Calculated properties

Formula, Symmetry, Functional, Result
CuBi2CaBa2F14, #15, DFT-HSE06, largest unsigned sphere-projected magnetic moment among copper sites 0.82 Bohr magnetons
Co2ScSi3, #12, DFT-r2SCAN, first-neighbor distance r(Co–Si) 2.20 Å; first-neighbor distance r(Sc–Si) 2.76 Å; first-neighbor distance r(Sc–Co) 2.81 Å
MnSr2As2, #72, r2SCAN+rVV10, Mn NQCC (absolute value) 7.82 MHz; highest ν_NQR(Mn) 2.22 MHz; principal EFG component V_zz at the As site -1.63 ×10²¹ V/m²; As-site field-gradient asymmetry parameter 0.63; As NQCC (absolute value) 12.2 MHz; highest ν_NQR(As) 6.51 MHz
Ag2ScAlTe4, I-4, r2SCAN+rVV10, computed direct gap E_g^dir 1.93 eV; computed band gap including spin-orbit coupling 1.51 eV
InNi2Mg2, #71, DFT-r2SCAN, volume-normalized absorption cross section of a small nanosphere in water (400–700 nm) 17 μm²/μm³; volume-normalized absorption cross section of a small nanosphere in water (700–1350 nm) 5.8 μm²/μm³
LaLiKTe4, #129, r2SCAN+rVV10, first-neighbor distance r(Li–Te) 2.79 Å; d_NN(Te–Te) 3.16 Å; first-neighbor distance r(La–Te) 3.28 Å; first-neighbor distance r(K–Te) 3.49 Å
GaAg3Ca4, #123, DFT-r2SCAN, width of the hyperbolic region 0.00 eV; mean imaginary dielectric constant ε₂ due to interband transitions at wavelengths of 800 to 2500 nm 20
Ga2ZnPdIr2Zr3, #38, DFT-r2SCAN, interband ε_2 at 3 eV 16; interband ε_2 at 5 eV 12
Ir2NiS4, #227, DFT-r2SCAN, principal EFG component V_zz at the Ni site -1.86 ×10²¹ V/m²; Ni-site field-gradient asymmetry parameter 0.00; Ni NQCC (absolute value) 7.30 MHz; highest ν_NQR(Ni) 3.65 MHz; principal EFG component V_zz at the S site -1.33 ×10²¹ V/m²; S-site field-gradient asymmetry parameter 0.00
Cr2P3O11, #15, r2SCAN+U, formation energy relative to the convex hull 12 meV per atom; density 3.24 g/cm3
Ca4SbPO, #107, DFT-HSE06, computed direct gap E_g^dir 2.04 eV; computed band gap including spin-orbit coupling 1.72 eV; computed SOC-corrected minimum direct gap 1.88 eV
Ag2Te2S, #12, r2SCAN+rVV10, formation energy per atom 0.01 eV atom⁻¹
CoRb2S2, #72, r2SCAN+rVV10, incompressibility 29 GPa
ZnAsF5, #15, DFT-r2SCAN, incompressibility 25 GPa
C10H4Br2N4S4, #14, r2SCAN+rVV10 shifted to the HSE06 gap, computed absorption onset relative to the band gap 0.05 eV; direct absorption edge (α = 10 μm⁻¹) 2.66 eV; absorption coefficient at 589 nm from direct transitions 2.5 per μm; maximum theoretical PV efficiency for a 0.5-micrometer-thick absorber (direct absorption only) 21.9 %
Fe2Pd8Sn, C2/m, DFT-r2SCAN, average Fe Bader charge 0.81 e; average Pd Bader charge -0.31 e; average Sn Bader charge 0.83 e
NbBiF10, #2, r2SCAN+rVV10, n(F 2p) per atom summed over filled states 5.5; barycentre of the filled part of the F 2p band referenced to the valence band edge E_v -1.48 eV
Co10Ge3O16, #166, r2SCAN+U shifted to the HSE06 gap, static refractive index n(0) 2.03; high-frequency dielectric constant ε_∞ 4.14; n at 589 nm 2.09; zero-frequency electronic birefringence Δn(0) 0.012; 589 nm birefringence 0.015; Abbe coefficient 27
Yb2InGe2, P4/mbm, DFT-r2SCAN, Ge NQCC (absolute value) 65.0 MHz; highest ν_NQR(Ge) 10.8 MHz
RuMnAs, #189, DFT-r2SCAN, interband ε_2 at 0.5 eV 11; interband ε_2 at 0.75 eV 29; interband ε_2 at 1 eV 23; interband ε_2 at 1.25 eV 19; interband ε_2 at 1.5 eV 21; interband ε_2 at 2 eV 20
C8H12Br4CuN6, #14, r2SCAN+rVV10, conduction-band effective mass at 2° from the normal to the (001) plane 18 m_0; electron effective mass m_e* along the b direction 37 m_0
W2Y2Si2C, #12, DFT-r2SCAN, C44 121 GPa; C55 88.8 GPa; C66 88.6 GPa; C15 34.4 GPa; C25 0.8 GPa; C35 3.1 GPa
CuCaN, #15, r2SCAN shifted to the HSE06 gap, computed absorption onset relative to the band gap 0.00 eV; direct absorption edge (α = 10 μm⁻¹) 2.05 eV; absorption coefficient at 589 nm from direct transitions 12 per μm; maximum theoretical PV efficiency for a 0.5-micrometer-thick absorber (direct absorption only) 31.6 %
C5H5ClN2, #14, r2SCAN+rVV10, CBM effective mass 2.80 m_0